First-principles data

NiFePt2Ca4N2 (I4/mmm), +0.8% equibiaxial strain in (001) by PBEsol => net magnetic moment μ 0.1 Bohr magnetons per atom
Ga3AlN3Sb (Cm) by PBEsol => minimum optical phonon frequency ω_min at the Γ point (imaginary modes negative) 63.38 1/cm
Si6GeCSn4 (C2), -1.2% equibiaxial strain in (001) by PBEsol => cell volume per atom 22 A^3/atom
RhMn3As (P-4m2) by PBEsol => electronic DOS in a window of about ±0.4 eV centered on the Fermi energy 0.894 states/eV per atom, Γ-point frequency of the computational cell's topmost phonon branch 303.1 1/cm, largest local magnetic moment (spin contribution) 2.859 μ_B
CuLi4NBrCl (Imm2), +0.5% equibiaxial strain in (010) by r²SCAN => lattice parameter a 3.666 Å, lattice constant b 6.099 Å, c lattice constant 11.80 Å, ρ 2.777 g/cm³, avg. NN distance r_NN 2.101 Å, shortest Li nearest-neighbour distance 1.977 Å
RhIrMo2 (Cmmm) by MS-PBEl => calculated band gap 0.0 eV
WTa2V3C6 (P4mm) by AM05 (remark: doubtful: it includes the strain energy of another functional's geometry) => E_form -0.4 eV atom⁻¹
InPt2Zn (Pmm2), +1% equibiaxial strain in (010) by HSE06 => minimum optical phonon frequency ω_min at the Γ point (imaginary modes negative) 45.39 1/cm
CuYOTe (P4/nmm) by HISS => elastic stiffness constant C33 111.9 GPa, elastic stiffness constant C44 25.37 GPa, ν (Hill average) 0.299, speed of sound (longitudinal, polycrystalline) 4.454 km/s, S-wave velocity of the polycrystalline material 2.385 km/s, Debye temperature from elastic wave velocities 298.9 K
InY3O (Pm-3m), with the lattice vectors of Y3AlO by optB86b-vdW => electronic DOS in a window of about ±0.2 eV centered on the Fermi energy 0.540 states/eV per atom
Rb3KI4 (Cmmm), -3% biaxial strain in the (001) plane by r²SCAN => cell volume per atom 47 A^3/atom
cadmium silicon phosphide (I-42d), +0.5% axial strain in the [100] direction by PBEsol => strain energy per atom 0.127 meV atom⁻¹, uniaxial tensile stress (negative in compression) 0.392 GPa
VNiP2 (P63/mmc) by PBEsol => elastic stiffness constant C33 349.1 GPa, elastic stiffness constant C44 143.3 GPa, ν (Hill average) 0.274, speed of sound (longitudinal, polycrystalline) 7.608 km/s, S-wave velocity of the polycrystalline material 4.245 km/s, Debye temperature from elastic wave velocities 605.5 K
HgMg3O4 (P3m1) by r²SCAN (remark: doubtful) => hole effective mass m_h* harmonically averaged over directions 1.071 m_0
K3RbI4Br2Cl2 (P1) by r²SCAN => average high-frequency dielectric constant 3.192, static refractive index n(0) averaged over directions 1.787
Ag3Cu (P4/mmm) by PBEsol => basal-plane resistivity due to electron-phonon scattering at 300 K 2.177 micro-ohm cm, phonon-induced electrical resistivity in the c direction at 300 K 2.253 micro-ohm cm, λ_ep 0.144, electron mean free path at 300 K 40.08 nm
CuGeSb (P213) by PBEsol (remark: without LO-TO splitting) => highest-frequency Γ mode without LO–TO splitting 215 1/cm
In2Ga3P4Sb (Cm) by GW (G0W0 from r²SCAN) => calculated band gap 1.4 eV
LuY3B4 (Cm), (001) biaxial strain, ε_∥ = +1.6%, ε_⊥ = 0 by PBEsol (remark: without LO-TO splitting) => highest-frequency Γ mode without LO–TO splitting 912 1/cm
Nb2GaC MAX phase (P63/mmc), +0.75% biaxial strain in the (0001) plane by PBEsol => cell volume per atom 14 A^3/atom
ErCsS2 (R-3m), +2.4% equibiaxial strain in (0001) by HSE06 (remark: doubtful: the run may have ended in a false, metastable or unconverged electronic or spin state) => calculated band gap 0.8 eV
ZnMnSr2O2Se2 (Cm) by HSE06 => net magnetic moment μ 0.0 Bohr magnetons per atom
RhLa2CaSr (P4/mmm) by r²SCAN => ρλ product along [001] 36.41 10⁻¹⁶ Ω m²
CuRu2W (Fm-3m) by r²SCAN-L => electronic DOS in a window of about ±0.2 eV centered on the Fermi energy 1.104 states/eV per atom, avg. Fermi velocity v_F 3.014 10⁵ m/s
TiNb2GaC3 (R3m) by optB86b-vdW => electronic DOS in a window of about ±0.2 eV centered on the Fermi energy 0.646 states/eV per atom
Tl2RbKO2 (Cm), (010) biaxial strain, ε_∥ = -2.4%, ε_⊥ = 0 by HSE06 => calculated smallest direct gap 2.630 eV
strontium carbonate (R3m), -1% axial strain in the [1-100] direction by r²SCAN => lattice parameter a 5.097 Å, c lattice constant 8.458 Å, ρ 3.841 g/cm³, avg. NN distance r_NN 1.537 Å, shortest Sr nearest-neighbour distance 2.545 Å, longest center-to-vertex distance in the Sr coordination polyhedron 2.727 Å; vs experiment: unstrained SrCO3 (strontianite, Pnma): density 3.78 g/cm³ (from specific gravity)
TaSr2NO3 (Cmcm), -2.4% equibiaxial strain in (010) by HSE03 => calculated smallest direct gap 1.689 eV
Ti4HfS10 (C2/m) by rMS-RPBEl (remark: doubtful: it includes the strain energy of another functional's geometry) => E_form -1.3 eV atom⁻¹
Bi2Al2Sr (P63/mmc) by r²SCAN => calculated band gap 0.0 eV
GaCu2Mn (Fm-3m) by r²SCAN (remark: without LO-TO splitting) => highest-frequency Γ mode without LO–TO splitting 228 1/cm
LaNa2CsBr6 (R3) by r²SCAN => E_form -2.1 eV atom⁻¹